Cd5ZnS5Te (No. 156), substitutional Ag on the Cd site (site 3 of 5), 1-in-20 replacement by r²SCAN → energy of substitution 1.72 eV
9R-BaRuO3 (R-3m), Zn substituting for Ru (site 2 of 2), 1 in 6 by GGA-PBEsol → energy of substitution -0.04 eV
BaMg6Zn4 (No. 187), substitutional Cu on the Zn site (8-fold site), 1-in-12 replacement by r²SCAN → energy of substitution 0.34 eV
InAl2P3 (No. 146), substitutional Ge on the Al site (site 1 of 2), 1-in-16 replacement by HSE → energy of substitution 2.37 eV